We ran r2SCAN+rVV10 on the reaction Si-O + HCl → Si-Cl + H-O of one molecule with one Si-O bond in organosilicate glass (SiCOH) with CH3/Si = 1 (Si22C22O33H66 model) (pre-reaction complex at one representative 1.61 Å Si–O bond, attacked Si coordinated by 3 O and 1 C, leaving O by 2 Si, Si–O–Si angle 149°) (remark: the glass is a bond-switching model) and found that its Bader charge of the attacked Si is 3.15 e, its Bader charge of the leaving O is -1.65 e, its Bader charge of the molecule's Cl is -0.42 e and its Bader charge of the transferred H is 0.39 e.

We ran HSE06 ΔSCF on r2SCAN+rVV10 geometries on an I atom (bonded to Si) of intact adsorbed SiH2I2 on clean α-Al2O3(0001) surface (0.73 nm⁻² coverage) (remark: not checked against measurements; at best metastable, as a reacted form is lower) and found that its core-level I 3d5/2 binding-energy shift (relative to I bonded to Si in gaseous SiH2I2) is -1.35 eV.

We ran scalar-relativistic CCSD(T) on an isolated pair of neutral N and Ba atoms (lowest electronic state found, relative to the separate atoms) (remark: not checked against measurements) and found that its interaction energy (0.6 Å apart) is 450.9 eV, its interaction energy (0.7 Å apart) is 275.3 eV, its interaction energy (0.8 Å apart) is 174.0 eV, its interaction energy (0.9 Å apart) is 109.0 eV, its interaction energy (1 Å apart) is 66.62 eV and its interaction energy (1.1 Å apart) is 39.61 eV.

When a single adatom of Rh at a step of type A (square microfacet) on Cu(111) is calculated with RPBE (remark: the same calculation in r2SCAN+rVV10 missed its lab check on barriers; the adatom is metastable, as it's lower once it enters or rearranges the surface), the hopping barrier on the upper terrace is 0.092 eV, the hopping barrier along the step's foot is 0.465 eV, the barrier for descending the step by a hop, from its upper edge is 0.916 eV, the Ehrlich-Schwoebel barrier by a hop (descent saddle less terrace saddle) is 0.732 eV, the barrier for descending the step by exchange, from its upper edge is 0.096 eV and the Ehrlich-Schwoebel barrier by exchange (descent saddle less terrace saddle) is -0.088 eV.